Ru(acac)2(CO)2 adsorbed on Al/Ru-terminated RuAl(110), acac: acetylacetonate by r2SCAN+rVV10//rev-vdW-DF2 (remark: the same calculation in rev-vdW-DF2 missed its lab check; the slab's lower magnetic state isn't used) -> adsorption energy (negative if bound) -3.69 eV, formation energy (against Ru(s), CH4(g), H2O(g) and H2(g)) 12.51 eV
bare Ru(0001) slab, surface Ru atom (bonded to 9 Ru, and to 2 C of the adsorbate; 0.2 Å above the adsorbate-free surface's top heavy atom; one of 2 alike) beside intact adsorbed dicobalt hexacarbonyl tert-butylacetylene, 0.63 nm⁻² coverage by PBEsol ΔSCF on r2SCAN+rVV10 geometries (remark: its lab check passed, but had no case like this; partly dissociated, with a bond stretched by over 18%) -> core-level Ru 3d5/2 binding energy (from the Fermi level, calibrated to one measured line) 279.74 eV, core-level Ru 3d5/2 binding-energy shift (relative to the substrate's own line) -0.25 eV
Si(100)-(2×1), with one NH2 and one H on each dimer, and every NH2 on the same side of the row, O atom (bonded to 2 Si of the surface; O-surface Si 1.63 to 1.71 Å) of reacted RuO4 (split into ORu (on Si) and 3 × O (on Si)), coverage 0.85 per nm² by r2SCAN on r2SCAN+rVV10 geometries (remark: other products may be lower) -> Bader charge of O (ground state) -1.61 e, Bader charge of O (with the core hole, counting its charge) -0.96 e, adsorbate's gain of Bader electrons with the core hole (which overstates the charge transfer) 0.32
bare Cu(110), band of the symmetric Cu-Cl stretch of Cl bonded to two Cu (one mode per cell) at the reacting site after the step MoO2Cl2 → MoO2Cl* + Cl*, 1.1 nm² cell by r2SCAN+rVV10 (remark: the product may have lower forms) -> mean length of the stretching bonds 2.237 Å, Cartesian force constant between the bond's two atoms (along the bond) 5.2 eV/Å²
gaseous CuHCl, name: chlorohydridocopper by binary-encounter-Bethe (BEB) theory on G0W0 levels//ωB97X-D3(BJ) (remark: not checked against measurements) -> peak total electron-impact ionization cross section 7.22 Å², electron energy at the peak of the ionization cross section 79 eV
reaction Ir(EtCp)(CO)2* → Ir(EtCp)(CO)* + CO* on Ir(111) precovered with 1.9 (EtCp) per nm², periodic surface cell of 1.61 square nanometres by RPBE//rev-vdW-DF2 (remark: it binds differently on the clean surface) -> energy of the transition state less that on the clean surface, both relative to the gas 1.87 eV
low-density a-InGaZnO₄ (ρ = 5.53 g/cm³), O atom (bonded to 1 In, 1 Ga and 2 Zn; 2.57 Å from the defect) at an O vacancy holding one H (charge -1; as H on metal; the missing O was bonded to 3 In and 1 Zn; nearest metals Zn at 2.1 Å, In at 2.3 Å, In at 2.5 Å, In at 2.5 Å and In at 2.8 Å) by LAK on r2SCAN geometries (remark: such values missed their lab check; a learned potential made the glass; it may ionize in a larger cell; metals trap two of the electrons, and in HSE06 such forms are almost never as stable as charge +1) -> quadrupole coupling C_Q of ¹⁷O -2.18 MHz
La/V co-doped orthorhombic Pbcn HfO₂ with 6.25% La and 6.25% V on the cation sites, 0 GPa, Hf₂₈La₂V₂O₆₄ quasirandom supercell, single configuration by HSE06 on r2SCAN+rVV10 geometries (remark: not checked against measurements) -> computed band gap (counting any defect levels) 3.66 eV
h-boron nitride, C_B-Si_B complex, at the measured lattice, charge +1, spin 1/2, about C1 symmetry, nucleus: N with 1 C at 1.34 Å, 1 B at 1.48 Å and 1 Si at 1.74 Å, 1.74 Å from the atom with the most spin by DD-PBE0 on HSE06 geometries -> isotropic ¹⁴N hyperfine coupling a 25.1 MHz, axial ¹⁴N hyperfine coupling b (A∥ = a + 2b) 2.36 MHz, quadrupole coupling eQVzz/h of ¹⁴N 2.33 MHz, net spin on the atom (in its Voronoi cell) 0.045 electrons
tungstic oxide (space group P2₁/c, no. 14), Znᵢ by HSE06 (remark: a lower state may be missing; a less sure level; the host's gap is unsure; this method missed its lab check) -> transition level below conduction band (+2/+1) 0.17 eV
rock-salt magnesium monoxide, B_Mg-Sc_Mg complex, charge -1, spin 1/2, about Cs symmetry, nucleus: Mg with 6 O at 2.01 to 2.40 Å and 1 B at 2.33 Å, 2.33 Å from the atom with the most spin, mean of 2 alike by PBEsol on HSE06 geometries -> quadrupole coupling eQVzz/h of ²⁵Mg -2.54 MHz, net spin on the atom (in its Voronoi cell) 0.019 electrons
polar orthorhombic (Pca21) HfO2 with Ce on 12.5% of the cation sites, clamped to the polar phase's (111) plane at -2% biaxial strain, in its own lowest orientation, one quasi-random Hf28Ce4O64 cell by r2SCAN (remark: not checked against measurements) -> shortest edge of the pseudocubic cell 5.064 Å, middle edge of the pseudocubic cell 5.092 Å, longest edge of the pseudocubic cell 5.239 Å